Task: estimate the HSE03 result for the (110) surface of MnP-type PtGe (Pnma) (9.4 Å film).
Answer: work function 4.7 eV

Task: estimate the GGA-PBEsol result for Nb incorporated on the Ge sublattice (Nb(Ge)) in stannite Cu2ZnGeS4 (I-42m) (1/5 substitution).
Answer: computed gap between filled and empty levels 0.000 eV

Task: estimate the HISS result for a (100)-oriented Ag4In5 surface (C2/m) (10.0 Å thick film) (remark: doubtful: it includes the strain energy of another functional's geometry).
Answer: surface energy 0.5 J/m2

Task: estimate the GGA-PBEsol result for Ba2MgS2I2 (I4/mmm).
Answer: formation energy -1.9 eV/atom

Q: What does GGA-PBEsol give for the (11-20) surface of Cs2KI3 (P-3m1) (10.5 Å film)?
A: The surface energy is 0.2 J/m2.

Task: estimate the MACE-MPA-0 (machine-learned potential) result for a neutral Ir vacancy (V(Ir)) in BaIr2O6 (P-31m) (pure-element reservoirs, 27-atom supercell).
Answer: formation energy 3.5 eV

Q: What does HSEsol give for a slab model of the (010) surface of V3WRu2 (around 13 Å thick, {110} surface in the parent cubic setting, substitutional Co on the outermost Ru sites)?
A: The work function is 4.9 eV.

Task: estimate the GGA-PBEsol result for a (001)-oriented NaO4I surface (C2/c) (11.7 Å thick film).
Answer: electron affinity 6.2 eV

Task: estimate the EAM (force field) result for ZrTiPd (P4/nmm) (remark: doubtful: it relaxed to a cell whose proportions differ from the given one's by over 8%).
Answer: volume 19 Å³/atom

Q: What does AM05 give for Y3Au4Si4 (Immm)?
A: The formation energy is -0.8 eV/atom.

Task: estimate the r²SCAN+SOC result for neutral Mo on the Ta site (Mo(Ta)) (next to 2 Mo and 6 W) in Ta3W3Mo2 (P-1) (cell size N_atoms = 32).
Answer: density of states within about 0.4 eV of the Fermi level 0.468 states/eV per atom

Q: What does HSE06+D3(BJ) give for neutral Se on the S site (Se(S)) (next to 3 Ti) in TiSnSSe3 (P3m1) (cell size N_atoms = 36)?
A: The computed widest gap near the Fermi level is 0.496 eV and the computed gap between filled and empty levels is 0.496 eV.

Task: estimate the DFT-LDA result for neutral Ti on the Bi site (Ti(Bi)) in Ti4CuBi2 (C2/c) (cell size N_atoms = 28).
Answer: density of states within about 0.4 eV of the Fermi level 1.309 states/eV per atom

Task: estimate the r²SCAN+D3(BJ)-ATM result for an atomically thin sheet of CuC4N2H4Cl2.
Answer: electron affinity 4.6 eV

Q: What does BEEF-vdW give for La incorporated on the Ta sublattice (La(Ta)) in 1T-TaS2 (1/9 substitution)?
A: The density of states within about 0.4 eV of the Fermi level is 0.487 states/eV per atom.

Task: estimate the r²SCAN result for AuSnSb2 (I-42d).
Answer: density of states within about 0.2 eV of the Fermi level 0.492 states/eV per atom

Task: estimate the r²SCAN result for In incorporated on the Pd sublattice (In(Pd)) (site 2 of 4) in Y2Pd9Te (P4/mmm) (1/36 substitution).
Answer: substitution energy -0.3 eV

Task: estimate the DD-RSH-CAM result for a neutral F vacancy (V(F)) (site 2 of 2) in CsH4MnO2F4 (C2/c) (cell size N_atoms = 24).
Answer: computed gap between filled and empty levels 7.018 eV, net spin moment of the cell 9 μB and largest spin moment on one atom 4.693 μB

Q: What does HSE give for Ba incorporated on the K sublattice (Ba(K)) in KICl2 (P6_3/mmc) (1/8 substitution) (remark: doubtful: it includes the strain energy of another functional's geometry)?
A: The substitution energy is -0.9 eV.

Q: What does DFT-LDA give for Ca incorporated on the Rb sublattice (Ca(Rb)) in CsRb2MgBr5 (Immm) (1/8 substitution) (remark: doubtful)?
A: The net spin moment of the cell is 0.239 μB and the largest spin moment on one atom is 0.020 μB.

Task: estimate the HSE result for a (101)-oriented Fe3Pt2Pd surface (P4/mmm) (10.4 Å thick film) (remark: doubtful: it includes the strain energy of another functional's geometry).
Answer: surface energy 1.9 J/m2

Q: What does r²SCAN give for the (110) surface of Fe3Ge (Fm-3m) (8.0 Å film)?
A: The magnetic moment is 2.0 μB/atom.

Task: estimate the GGA-PBEsol result for a neutral O interstitial defect (O(i)) in InMnVF6 (P312) (cell size N_atoms = 27).
Answer: net spin moment of the cell 19 μB and largest spin moment on one atom 4.263 μB

Task: estimate the HSE result for the (101) surface of Fe2CoB2 (P4/mbm) (6.3 Å film).
Answer: computed band gap 0.0 eV